Simulation summary

We ran vdW-DF3-opt2 on PtPdFe2Hf4Sb4 (space group I-4) and found that its electron effective mass is 1.44 m₀.